Computed values

At the PBEsol (partly with r²SCAN force constants) + T-matrix and Boltzmann transport level, a Br_O center in indium gallium zinc oxide (R3m) (1 × 10²⁰ cm⁻³ defects of charge +1 on oxygen sites surrounded by 1 Ga and 3 Zn, ordered structural model, phonon scattering by carriers ignored) (remark: the same calculation in r2SCAN missed its lab check on dopants that give free carriers; the real, disordered material conducts heat much less well) shows a mean rate of pure mass-difference scattering of phonons by defects at 0.5 THz of 0.0056 ns⁻¹, a mean rate of pure mass-difference scattering of phonons by defects at 1 THz of 0.098 ns⁻¹, a mean rate of pure mass-difference scattering of phonons by defects at 1.5 THz of 0.61 ns⁻¹, a mean rate of pure mass-difference scattering of phonons by defects at 2 THz of 2.8 ns⁻¹, a mean rate of pure mass-difference scattering of phonons by defects at 3 THz of 20 ns⁻¹ and a mean rate of pure mass-difference scattering of phonons by defects at 4 THz of 24 ns⁻¹.

At the HSE06 (partly with r²SCAN force constants) + T-matrix and Boltzmann transport level, a Co_Al center in wurtzite aluminum nitride (charge state +1, 5 unpaired electrons, free-carrier scattering neglected, defect concentration 1 × 10²⁰ cm⁻³) (remark: the same calculation in r2SCAN missed its lab check on dopants that give free carriers; leaves out scattering by the defect's spin or reorientation) shows a mean rate of pure mass-difference scattering of phonons by defects at 2 THz of 0.18 ns⁻¹, a mean rate of pure mass-difference scattering of phonons by defects at 3 THz of 1.1 ns⁻¹, a mean rate of pure mass-difference scattering of phonons by defects at 4 THz of 4.9 ns⁻¹, a mean rate of pure mass-difference scattering of phonons by defects at 6 THz of 74 ns⁻¹, a mean rate of pure mass-difference scattering of phonons by defects at 8 THz of 54 ns⁻¹ and a mean rate of pure mass-difference scattering of phonons by defects at 12 THz of 45 ns⁻¹.

According to HSE06 (partly with r²SCAN force constants) + T-matrix and Boltzmann transport, a Pt_Zn center in wurtzite zinc(II) oxide (q = -1, spin 1/2, with off-center relaxation of Pt, defects at 1×10²⁶ m⁻³, phonon-electron scattering omitted) (remark: the same calculation in r2SCAN missed its lab check on dopants that give free carriers; leaves out scattering by the defect's spin or reorientation) has a mean rate of pure mass-difference scattering of phonons by defects at 1.5 THz of 7.8 ns⁻¹, a mean rate of pure mass-difference scattering of phonons by defects at 2 THz of 65 ns⁻¹, a mean rate of pure mass-difference scattering of phonons by defects at 3 THz of 34 ns⁻¹ and a mean rate of pure mass-difference scattering of phonons by defects at 4 THz of 29 ns⁻¹.

At the PBEsol (partly with r²SCAN force constants) + T-matrix and Boltzmann transport level, a Cl_O center in rutile stannic oxide (P4₂/mnm) (1×10²⁰ cm⁻³ of defects in the +1 charge state, neglecting phonon-carrier scattering) (remark: the same calculation in r2SCAN missed its lab check on dopants that give free carriers) shows a mean rate of pure mass-difference scattering of phonons by defects at 1.5 THz of 0.024 ns⁻¹, a mean rate of pure mass-difference scattering of phonons by defects at 2 THz of 0.077 ns⁻¹, a mean rate of pure mass-difference scattering of phonons by defects at 3 THz of 0.98 ns⁻¹, a mean rate of pure mass-difference scattering of phonons by defects at 4 THz of 14 ns⁻¹, a mean rate of pure mass-difference scattering of phonons by defects at 6 THz of 16 ns⁻¹ and a mean rate of pure mass-difference scattering of phonons by defects at 8 THz of 8.0 ns⁻¹.